Compound	Space group	Theory	Result
InF3	R-3m	PBEsol	C44 74.02 GPa; VRH Poisson's ratio 0.331; aggregate compressional wave velocity V_P 5.923 km s⁻¹; speed of sound (shear waves, polycrystal) 2.980 km s⁻¹; θ_D from elastic constants 381.0 K
NbSi₂C₃	P3m1	MACE-MPA-0 (machine-learned potential)	C44 84.21 GPa; VRH Poisson's ratio 0.279; aggregate compressional wave velocity V_P 8.411 km s⁻¹; speed of sound (shear waves, polycrystal) 4.655 km s⁻¹; θ_D from elastic constants 677.2 K
Al2NP	R3m	SevenNet-l3i5+D3(BJ) (machine-learned potential)	C44 26.05 GPa; VRH Poisson's ratio 0.354; calculated Vickers hardness (empirical relation) 5.398 GPa
CrGaO₃	R3c	MACE-MPA-0 (machine-learned potential)	C44 81.50 GPa; VRH Poisson's ratio 0.316